| compound | symmetry | system | method | electron effective mass [electron masses] | measured |
|---|---|---|---|---|---|
| TiSiC2 | P-4m2 | - | DFT (PBE) | 0.51 | - |
| CdPbS2 | P-4m2 | on the lattice of CdHgS2 | MS2 | 0.45 | - |
| GaBP2 | P-4m2 | - | DFT-LDA | 0.25 | - |
| 3C-SiC | F-43m | +1% strain applied along the [001] axis | DFT (PBE) | 0.30 | unstrained SiC (zincblende, F-43m): electron mass = 0.31 m_e |